Within DFT (r2SCAN), PuNi2Ge2 (space group No. 139) is found to have a volume of 16.3 Å³/atom.
Within DFT (r2SCAN), Be2Ge2As3P (space group C2) is found to have a volume of 19.2 Å³/atom.
Cs6SiS4 (space group P63mc) was studied in DFT-PBEsol, where its volume equals 38.5 Å³/atom.
Within DFT (r2SCAN), Ag2CuSbSe4 (space group No. 82) is found to have a volume of 25.8 Å³/atom.